First-principles data

- TiPdSi (P63mc): PBEsol ρλ perpendicular to the c-axis 29.52 10⁻¹⁶ Ω m², c-axis resistivity–mean free path product 29.78 10⁻¹⁶ Ω m², νH 0.311, speed of sound (longitudinal, polycrystalline) 6.142 km s⁻¹, aggregate shear-wave velocity VS 3.216 km s⁻¹, θD from elastic constants 435.9 K